Calculated properties

Formula & System & Functional & Remark & Highest occupied level of the slab (relative to vacuum) [eV] & Lowest unoccupied level of the slab (relative to vacuum) [eV] \\
\hline
amorphous HfO$_{2}$ with 6.7×10¹⁴ OH/cm² & full inhibitor layer of dichlorodimethylsilane (bound by SiMe2Cl2 + H* → SiC2H6Cl* + HCl), 1.19 nm² supercell, coverage of 3.3 molecules/nm² & r2SCAN+rVV10 & one patch of a glass that a learned potential made & -6.20 & -1.84 \\
amorphous Al$_{2}$O$_{3}$ with 7.2×10¹⁴ OH/cm² & full inhibitor layer of (3-aminopropyl)triethoxysilane (bound by APTES + H* → SiC7H18NO2* + C2H6O), 1.11 nm² supercell, coverage of 0.9 molecules/nm² & r2SCAN+rVV10 & one more molecule would fit; one patch of a glass that a learned potential made; the slab has a lower form & -6.21 & -1.54 \\
Si$_{0.5}$Ge$_{0.5}$(100) with OH on each dimer's Si and H on its Ge, on alternate sides of the row & full inhibitor layer of (dimethylamino)trimethylsilane (bound by SiMe3(NMe2) + H* → SiC3H9* + C2H7N), 1.22 nm² supercell, coverage of 3.3 molecules/nm² & r2SCAN+rVV10 & - & -4.34 & -2.84 \\